Within PET-OMAD-S (machine-learned potential), YScAlN3 (P3m1) (+2.4% uniaxial strain along [1-100], other dimensions held) is found to have a softest optical mode frequency at q = 0 (negative if unstable) of 132.5 cm-1.

Within MACE-MPA-0 (machine-learned potential), monoclinic Hg3S2Se (Cm) is found to have a softest optical mode frequency at q = 0 (negative if unstable) of 20.13 cm-1.

Rb2BrI (P4/mmm) was studied in DFT-PBE, where its softest optical mode frequency at q = 0 (negative if unstable) equals 33.53 cm-1 and its mean electronic dielectric constant ε∞ equals 2.994.

Within MACE-MPA-0 (machine-learned potential), cubic ordered Ge0.125Si0.875 (P-43m) (-2% uniaxial strain along [111]) is found to have a softest optical mode frequency at q = 0 (negative if unstable) of 126.9 cm-1.

orthorhombic gallium aluminum arsenide GaAl5As6 (Pmm2) was studied in DFT-PBEsol, where its softest optical mode frequency at q = 0 (negative if unstable) equals 60.62 cm-1, its mean electronic dielectric constant ε∞ equals 10.15 and its orientationally averaged refractive index in the long-wavelength limit equals 3.186.

Within MACE-MPA-0+D3(BJ) (machine-learned potential), tetragonal ordered In0.75Ga0.25P (P-4m2) (+0.8% biaxial strain in the (001) plane) is found to have a softest optical mode frequency at q = 0 (negative if unstable) of 63.04 cm-1.

monoclinic scandium aluminum indium nitride ScAlIn2N4 (P2/m) (+2% biaxial strain in the (001) plane) was studied in DFT-PBE, where its softest optical mode frequency at q = 0 (negative if unstable) equals 67.63 cm-1.

Within PET-MAD-S 1.6+D3(BJ) (machine-learned potential), GaAlO3 (R-3) (-0.8% biaxial strain in the (0001) plane) is found to have a softest optical mode frequency at q = 0 (negative if unstable) of 187.7 cm-1.

rhombohedral Al3CdGaO8Zn (R3m) (-0.75% biaxial strain in the (0001) plane) was studied in DFT-PBEsol, where its softest optical mode frequency at q = 0 (negative if unstable) equals 148.4 cm-1.

orthorhombic strontium chloride SrCl2 (Pnnm) (on the lattice of CaCl2) was studied in DFT-PBEsol, where its softest optical mode frequency at q = 0 (negative if unstable) equals -34.11 cm-1.

Within MACE-MPA-0 (machine-learned potential), tetragonal zirconium tin carbide ZrSnC2 (P-4m2) is found to have a softest optical mode frequency at q = 0 (negative if unstable) of 94.15 cm-1.

Within GFN1-xTB (tight binding), orthorhombic In6NP5 (C222) is found to have a softest optical mode frequency at q = 0 (negative if unstable) of 52.33 cm-1.